First-principles data

compound	space group	theory	real part of the dielectric function at 633 nm	ε_2 at 633 nm
SnPt2Sr5	I4/mcm, tetragonal	r2SCAN	1.3	15
Rh5Nb4Ti	P4/mmm, tetragonal	r2SCAN	-1.1	35
Hf2Ge	I4/mcm, tetragonal	r2SCAN	4.7	15
Y5Hf3N8	R-3m	r2SCAN	-2.2	0.73
Ti5Si2Bi2	Cmce	r2SCAN	3.6	16
TaPd15Sn4	P4/mmm	r2SCAN	-8.5	35
Au6NiMg5	Immm, orthorhombic	r2SCAN	-22	21
YPd2Ag	P4/mmm	r2SCAN	0.50	23